Computed values

Formula  Case  Theory  Long-wave refractive index by independent particles on HSE06's bands  Long-wave birefringence by independent particles on HSE06's bands  lab value
ZB InP  wavelength: 1550  HSE06 with independent particles, at long wavelengths  2.89  0.000  refractive index 3.549 (at 619.9 nm, spectroscopic ellipsometry)